Calculated properties

Crystal	Space group	Case	Theory	Remark	Result	lab value
TiMnCoGa	F-43m, cubic	-2.4% biaxial strain parallel to (001)	PBEsol+SOC	-	density of states within about 0.2 eV of the Fermi energy 1.041 states/eV per atom; largest atomic spin magnetic moment 0.889 μB; maximum absolute site-resolved orbital moment m_orb 0.040 μB	-
Nb2CoAl4	Cm, monoclinic	spins antiparallel between neighbouring (110) planes	DFT (r2SCAN)	-	D_calc 5.429 g cm⁻³; average nearest-neighbor distance ⟨d_NN⟩ 2.616 angstrom	-
nickel(II) niobate	Cmmm, orthorhombic	-	DFT (r2SCAN)	not the ground state	enthalpy of formation -2.5 eV/atom	-
MnPt2Se6	C2/m, monoclinic	spin-unpolarized	r2SCAN+rVV10	-	unit cell dimension a 15.43 angstrom; b 3.627 angstrom; unit-cell parameter c 6.953 angstrom; D_calc 7.976 g cm⁻³; average nearest-neighbor distance ⟨d_NN⟩ 2.456 angstrom	-
PdS2O5	C2/c, monoclinic	-	GW (G0W0@PBEsol)	-	calculated band gap 2.4 eV	-
CoRuAg14	Cmmm, orthorhombic	-	PET-OMat-S (machine-learned potential)	without LO-TO splitting	maximum zone-center phonon frequency (no LO-TO splitting) 181 cm⁻¹	-
In3AsSb2	Cm, monoclinic	uniaxial [010] strain of -0.8%	hybrid DFT (HSE06)	-	calculated band gap 0.0 eV	-
Ag2CdGeS3Se	Cm, monoclinic	-	SCAN	-	effective mass of electrons 0.12 m_e	-
Fe6PtPdNi2	P4mm	-	DFT (PBEsol)	-	volume 12 Å^3/atom	-
Rb2UBr6	Fm-3m	+4.5% biaxial strain in the (001) plane	PBEsol+SOC	doubtful	density of states within about 0.2 eV of the Fermi energy 0.691 states/eV per atom	-
YSc2Sn4	Immm, orthorhombic	-	DFT (PBEsol)	-	density of states within about 0.2 eV of the Fermi energy 0.516 states/eV per atom; G_VRH 15.31 GPa; VRH Young's modulus 42.58 GPa; ν_VRH 0.391; polycrystalline longitudinal sound velocity 3.695 km s⁻¹; polycrystalline transverse sound velocity 1.567 km s⁻¹	-
CaLaRh4Ge4	P4/mmm, tetragonal	-	DFT (r2SCAN)	doubtful: it includes the strain energy of another functional's geometry	enthalpy of formation -0.9 eV/atom	-
Zr2PbP	P63/mmc, hexagonal	-1.5% biaxial strain parallel to (10-10)	DFT (r2SCAN)	-	unit-cell parameter c 14.40 angstrom; D_calc 8.060 g cm⁻³; average nearest-neighbor distance ⟨d_NN⟩ 2.688 angstrom; minimum first-shell distance around Pb 3.084 angstrom; maximum first-shell Pb–neighbour separation r_max 3.086 angstrom; perpendicular strain ε_⊥ along the (10-10) normal 2.197 %	-
Zn2CdS3	Cmc21, orthorhombic	-	DFT (r2SCAN)	-	frequency of the lowest Γ-point optical mode (negative values denote imaginary frequencies) 56.90 cm⁻¹	-
CBr2S4	Pna21, orthorhombic	-	r2SCAN0	-	calculated minimum vertical band gap 3.802 eV	-
Ni2CuIn2	P3m1, trigonal	-	r2SCAN-L	-	density of states within about 0.2 eV of the Fermi energy 0.582 states/eV per atom	-
monoclinic caesium tetraiodocadmate	P21/m, monoclinic	-	hybrid DFT (HSE06)	-	calculated band gap 3.9 eV	-
C22H15I2O6P	P1, triclinic	-	r2SCAN+D3(BJ)	doubtful	effective mass of electrons 4.50 m_e	-
ScRh4Ga3	R-3m, rhombohedral	-	DFT (r2SCAN)	-	enthalpy of formation -0.9 eV/atom	-
MgPb3S2SeTe	I4mm	+1.6% uniaxial strain along [110]	CHGNet 0.3.0 (machine-learned potential)	-	volume 29 Å^3/atom	-
W2VSnS8	P3m1, trigonal	-	DFT-LDA	-	net magnetization 0.1 Bohr magnetons per atom	-
LiAuZn2Ge	I4mm, tetragonal	-	DFT (PBEsol)	-	density of states within about 0.2 eV of the Fermi energy 0.362 states/eV per atom	-
anatase titanium(IV) oxide	-	+1% biaxial strain parallel to (001)	DFT (PBEsol)	-	unit cell dimension a 3.811 angstrom; unit-cell parameter c 9.423 angstrom; D_calc 3.876 g cm⁻³; average nearest-neighbor distance ⟨d_NN⟩ 1.944 angstrom; minimum first-shell distance around Ti 1.944 angstrom; maximum first-shell Ti–neighbour separation r_max 1.974 angstrom	unstrained TiO2 (anatase, I41/amd): a = 3.785, c = 9.513 Å (powder, diffraction database), density = 3.9 g/cm³ (specific gravity)
Zn2TeSe	P-4m2, tetragonal	-	LAK	-	enthalpy of formation -0.7 eV/atom	-
BeAg2GeO4	I-4, tetragonal	-	DFT (PBEsol)	-	hole effective mass (harmonic mean over directions) 2.741 m_e	-
Cr2FeN	P63/mmc, hexagonal	-	hybrid DFT (HSE06)	-	calculated band gap 0.0 eV	-
WPd4	I4/m	-	SevenNet-l3i5 (machine-learned potential)	-	enthalpy of formation -0.1 eV/atom	-
Sr6As3P	Cm	-	DFT-LDA	-	hole effective mass (harmonic mean over directions) 0.251 m_e	-
LiScInAl	Pmmm, orthorhombic	-	PET-OMAD-S (machine-learned potential)	doubtful: it relaxed to a cell whose proportions differ from the given one's by over 8%	volume 19 Å^3/atom	-
KGdSSe	R3m, rhombohedral	-	MACE-MPA-0 (machine-learned potential)	without LO-TO splitting	maximum zone-center phonon frequency (no LO-TO splitting) 221 cm⁻¹	-
barium metagermanate	R-3m, rhombohedral	keeping the BaSiO3 lattice	hybrid DFT (HSE06)	-	calculated band gap 4.8 eV	-
CaCoGe	P4/nmm, tetragonal	at p = 6 GPa	DFT (PBEsol)	-	density of states within about 0.2 eV of the Fermi energy 0.638 states/eV per atom; G_VRH 51.84 GPa; VRH Young's modulus 132.8 GPa; elastic stiffness coefficient c11 184.1 GPa; elastic stiffness coefficient c12 67.05 GPa; elastic stiffness coefficient c13 71.14 GPa	-